DFT results

- PbF3 (Fm-3m), (001) surface plane, 9.0 Å film: r²SCAN+rVV10+SOC specific surface energy 0.19 J/m²
- BaAgP (P6_3/mmc), (11-20) surface plane, 4.4 Å film: DFT (PBEsol) specific surface energy 0.78 J/m²
- ZrNb4Mn5 (P4/mmm), (101) surface plane, 6.0 Å film: hybrid DFT (HSE06) (remark: doubtful: it includes the strain energy of another functional's geometry) specific surface energy 1.56 J/m²
- CsAuH3 (I4/mmm), (100) surface plane, 6.2 Å film: hybrid DFT (HSE06) specific surface energy 0.12 J/m²
- FeCo3Ge (Cmcm), (001) surface plane, 5.9 Å film: DFT (r2SCAN) specific surface energy 2.02 J/m²
- Ta2Pt (I4/mcm), (101) surface plane, 12.0 Å film: DFT (PBEsol) specific surface energy 2.82 J/m²
- ScHfN (P3m1), (11-20) surface plane, 8.0 Å film: vdW-DF-cx (remark: doubtful: it includes the strain energy of another functional's geometry) specific surface energy 2.16 J/m²
- BaSrMg2Bi4 (I4mm), (100) surface, 6.9 Å film: SOGGA (remark: doubtful: it includes the strain energy of another functional's geometry) specific surface energy 0.74 J/m²
- BaCa3Pd (P6_3/mmc), (10-10) surface plane, 21.1 Å film: DFT (r2SCAN) specific surface energy 0.39 J/m²
- Hg3STe2 (Imm2), (010) surface plane, 6.7 Å film: Stillinger-Weber (force field) specific surface energy 0.45 J/m²
- TiMn2Pt3 (Cmmm), (010) surface plane, 5.9 Å film: DFT (LDA) (remark: not the ground state; doubtful: it includes the strain energy of another functional's geometry) specific surface energy 2.68 J/m²
- Rb2N3I (P4/mbm), (100) surface plane, 6.2 Å film: DFT (r2SCAN) specific surface energy 0.18 J/m²
- Zn2GeTe4 (I-42m), (101) surface plane, 5.3 Å film: hybrid DFT (HSE06) specific surface energy 0.19 J/m²
- ScZrSi (P4/nmm), (100) surface plane, 8.0 Å film: DFT (PBEsol) specific surface energy 1.67 J/m²
- PdZrSb2 (P4/nmm), (100) surface, 8.5 Å film: DFT (r2SCAN) specific surface energy 0.99 J/m²
- BaGeOsO6 (P312), (11-20) surface plane, 10.3 Å film: vdW-DF (remark: doubtful: it includes the strain energy of another functional's geometry) specific surface energy 0.53 J/m²
- SrCoAsO6 (P312), (11-20) surface plane, 9.7 Å film: hybrid DFT (HSE06) specific surface energy 0.60 J/m²
- XA-type Fe2CoSi, (110) surface plane, 7.8 Å film: BEEF-vdW (remark: doubtful: it includes the strain energy of another functional's geometry) specific surface energy 2.34 J/m²
- Co7Cu (Imm2), (100) surface plane, 6.1 Å film: DFT (LDA) (remark: doubtful: it includes the strain energy of another functional's geometry) specific surface energy 3.46 J/m²
- Mg3TiRh4 (R-3m), (11-20) surface plane, 8.7 Å film: PET-MAD-S 1.6 (machine-learned potential) specific surface energy 1.98 J/m²
- Mg3Ag3Zn2 (Immm), (100) surface plane, 5.0 Å film: HSEsol (remark: doubtful: it includes the strain energy of another functional's geometry) specific surface energy 1.16 J/m²
- BaPdSn (P2_13), (110) surface plane, 10.0 Å film: SevenNet-l3i5 (machine-learned potential) specific surface energy 0.38 J/m²
- CaMgAgGa (F-43m), (110) surface plane, 4.9 Å film: hybrid DFT (HSE06) (remark: doubtful: it includes the strain energy of another functional's geometry) specific surface energy 0.59 J/m²
- Tl3SeF (P2_1/m), (010) surface plane, 8.5 Å film: AM05 (remark: doubtful: it includes the strain energy of another functional's geometry) specific surface energy 0.11 J/m²